Simulation summary

formula & symmetry & system & method & remark & result \\
\hline
magnesium difluoride (MgF$_{2}$) & Pbcn & - & DFT (r2SCAN) & - & electron Frohlich coupling 3.41; electron polaron binding 241 meV; electron polaron mass 1.1 m_e; mean longitudinal polar phonon 67 meV \\
BiCoO$_{6}$Se & P$\bar{3}$1c & T = 300 K & r2SCAN+U & - & lattice thermal conductivity 7.7 W/(m K); isotopically pure lattice thermal conductivity 7.8 W/(m K); lattice thermal conductivity in 100 nm grains 5.9 W/(m K); lattice thermal diffusivity 3.0 mm²/s; isochoric heat capacity 2.58 MJ/(m³ K); heat capacity weighted anharmonic linewidth percent of frequency 0.95 \\
purple plague (gold dialuminide) & Fm$\bar{3}$m & T = 300 K & DFT (r2SCAN) & - & median free path (heat carriers) 75 nm; median speed (heat carriers) 2.1 km/s; median lifetime (heat carriers) 42 ps \\
YScW$_{2}$N$_{6}$ (yttrium scandium tungsten nitride) & C2/c & T = 300 K & DFT (r2SCAN) & - & lattice thermal conductivity within one 100 nm grain (a) 4.4 W/(m K); lattice thermal conductivity within one 100 nm grain (b) 3.2 W/(m K); lattice thermal conductivity within one 100 nm grain (c) 6.2 W/(m K) \\
LuTe3 & Cmcm & - & r2SCAN+SOC & The undoped crystal's own electrons and holes change the coefficient by 10 μV/K or more up to 10²⁰ per cm³ at 300 K, up to 10²¹ at 600 K and up to 10²¹ at 900 K, and the second set's often at heavier doping and lower temperature too. Those values, of which some even have their sign reversed, hang on the overlap, and on giving electrons and holes the same relaxation time. r2SCAN can close a real gap & undoped carriers of each sign (300 K) 4.6e+21 per cm³; undoped carriers of each sign (600 K) 4.6e+21 per cm³; undoped carriers of each sign (900 K) 4.6e+21 per cm³ \\
P$_{2}$PtSi$_{3}$ & P1 & - & DFT (r2SCAN) & - & static permittivity 18.2 \\
MoS$_{4}$Se$_{4}$W$_{3}$ & P3m1 & - & r2SCAN+SOC & The undoped crystal's own electrons and holes change the coefficient by 10 μV/K or more up to 10¹⁹ per cm³ at 900 K, and the second set's often at heavier doping and lower temperature too. Those values hang on the gap, and on giving electrons and holes the same relaxation time. r2SCAN usually makes a gap too narrow. HSE06 gives these bands a gap of 0.96 eV & undoped Seebeck coefficient (a, 600 K) -205 μV/K; undoped Seebeck coefficient (a, 900 K) -168 μV/K \\
B$_{2}$F$_{3}$Gd$_{3}$O$_{6}$ & C2/c & T = 600 K & DFT (r2SCAN) & - & frequency below which heat is carried (50%) 52 cm-1; frequency below which heat is carried (90%) 356 cm-1 \\
dicesium plutonyl tetrachloride (Cs$_{2}$PuO$_{2}$Cl$_{4}$) & C2/m & - & r2SCAN+rVV10 & - & rms displacement at 298 K (O, a) 0.167 Å; rms displacement at 298 K (O, b) 0.231 Å; rms displacement at 298 K (O, c) 0.171 Å; rms displacement at 298 K (Cl, a) 0.168 Å; rms displacement at 298 K (Cl, b) 0.162 Å; rms displacement at 298 K (Cl, c) 0.174 Å \\
barium aluminum tantalate (Ba$_{2}$AlTaO$_{6}$) & Fm$\bar{3}$m & T = 300 K & DFT (r2SCAN) & - & frequency below which heat is carried in 100 nm grains (50%) 94 cm-1; frequency below which heat is carried in 100 nm grains (90%) 335 cm-1 \\
strontium polonide (SrPo) & Fm$\bar{3}$m & T = 600 K & r2SCAN+rVV10 & - & frequency below which heat is carried (50%) 43 cm-1; frequency below which heat is carried (90%) 65 cm-1 \\
zinc orthosilicate-V & - & - & DFT (r2SCAN) & - & rms displacement at 298 K (O, a) 0.072 Å; rms displacement at 298 K (O, b) 0.071 Å; rms displacement at 298 K (O, c) 0.074 Å \\
In4P6N12S & Cm & electrons & HSE06+SOC & - & Seebeck coefficient at 600 K (doping 1e+18 per cm³) -688 μV/K; Seebeck coefficient at 600 K (doping 1e+19 per cm³) -490 μV/K; Seebeck coefficient at 600 K (doping 1e+20 per cm³) -298 μV/K; Seebeck coefficient at 600 K (doping 1e+21 per cm³) -128 μV/K \\
MgFe$_{2}$PdO$_{6}$ (magnesium iron palladium oxide) & R3 & T = 600 K & r2SCAN+U & - & median free path (heat carriers) 27 nm; median speed (heat carriers) 3.9 km/s; median lifetime (heat carriers) 6.3 ps \\
AgCu2TaS4 & P-42m & at 300 K & DFT (r2SCAN) & - & frequency below which heat is carried (50%) 25 cm-1; frequency below which heat is carried (90%) 68 cm-1 \\
indium oxide chloride (InOCl) & Pmmn & - & r2SCAN+rVV10 & - & mean phonon frequency (In) 165 cm-1; mean phonon frequency (O) 435 cm-1; mean phonon frequency (Cl) 177 cm-1 \\